Computed values

Calculations on a surface O atom (bonded to 2 Si, and to Al of the adsorbate; 1.5 Å below the adsorbate-free surface's top heavy atom) beside intact adsorbed AlCl3 on SiO2(101) (α-cristobalite, 4.9 Si–CH3 nm⁻²) (surface coverage 0.61 nm⁻²) with r2SCAN+rVV10 yield a minimum O–Si bond length of 1.72 Å, a largest bond length d(O–Si) of 1.73 Å and a r(O_surf–Al_ads) of 1.93 Å.
With LAK on r2SCAN geometries, we obtain for an O atom (bonded to 2 In and 1 Ga at 1.85 to 2.13 Å) (the lower in coupling of 2 such) in low-density a-InGaZnO4 model with ρ = 5.24 g·cm⁻³ (pristine, quenched model 8) (remark: such values missed their lab check; a learned potential made the glass) an electric quadrupole coupling constant C_Q of the O-17 nucleus of 2.86 MHz.